* intermediate in the gas-phase ligand-exchange reaction ZrF₄ + Al(C₂H₅)₃ → Zr(C₂H₅)F₃ + Al(C₂H₅)₂F, singlet, with both the old and the new bonds: PW6B95-D3(BJ)//ωB97X-D3(BJ) (remark: not checked against measurements) ΔH(298 K) relative to separated reactants -106.0 kJ/mol
* reactant-side complex (gas-phase silylation, MoCl₄ + SiH₄ → Mo(SiH₃)Cl₃ + HCl), triplet: r2SCAN-D4//ωB97X-D3(BJ) (remark: not checked against measurements) ΔH(298 K) relative to separated reactants -6.0 kJ/mol
* reactant complex of the gas-phase reaction HF + Si(NH2)3 → H + SiF(NH2)3, doublet; second reactant: a molecular model of a K centre, which is a threefold Si with an unpaired electron; surface modeled: silicon nitride: PW6B95-D3(BJ)//ωB97X-D3(BJ) (remark: not checked against measurements) ΔH(298 K) relative to separated reactants -44.1 kJ/mol
* the reactant complex of the gas-phase ligand exchange Ir(C2H4)2Cp + AlCl3 → Ir(C2H4)2Cl + AlCpCl2, singlet: r2SCAN-D4//ωB97X-D3(BJ) (remark: not checked against measurements) ΔH(298 K) relative to separated reactants -118.5 kJ/mol
* reactant complex of the gas-phase protolysis Rh(acac)3 + HCl → Rh(acac)2Cl + Hacac, singlet; Hacac: acetylacetone (enol), acac: acetylacetonate: r2SCAN-D4//ωB97X-D3(BJ) (remark: not checked against measurements) ΔH(298 K) relative to separated reactants -36.6 kJ/mol
* the reactant complex of the gas-phase protolysis Rh(acac)(cod) + HCl → Rh(cod)Cl + Hacac, singlet; Hacac: acetylacetone (enol), acac: acetylacetonate, cod: 1,5-cyclooctadiene: ωB97M-V//ωB97X-D3(BJ) (remark: not checked against measurements) ΔH(298 K) relative to separated reactants -30.0 kJ/mol
* reactant complex (RC) for Al(CH₃)₃ + HOSiH₂OSiH₂OH → Al(OSiH₂OSiH₂OH)(CH₃)₂ + CH₄ in the gas phase, singlet; path: proton relay through the neighboring OH; second reactant: a molecular model of a pair of neighbouring silanols; surface modeled: silica: ωB97M-V//ωB97X-D3(BJ) (remark: not checked against measurements) ΔH(298 K) relative to separated reactants -78.7 kJ/mol
* reactant complex of the gas-phase ligand exchange Pt(MeCp)(CH3)3 + AlCl3 → Pt(MeCp)(CH3)2Cl + Al(CH3)Cl2, singlet: ωB97M-V//ωB97X-D3(BJ) (remark: not checked against measurements) ΔH(298 K) relative to separated reactants -53.0 kJ/mol